When an O atom (bonded to 1 In, 1 Ga and 1 Zn; 2.44 Å from the defect) at interstitial H (charge -1; as a hydroxyl; nearest metals In at 2.5 Å, In at 2.7 Å, Zn at 2.7 Å, In at 2.7 Å and In at 2.9 Å) in low-density amorphous InGaZnO4 (5.53 g/cm³) is calculated with LAK on r2SCAN geometries (remark: such values missed their lab check; a learned potential made the glass; metals trap two of the electrons, and in HSE06 such forms are almost never as stable as charge +1; includes a lasting rearrangement of the glass), the quadrupole coupling C_Q of ¹⁷O is -4.91 MHz.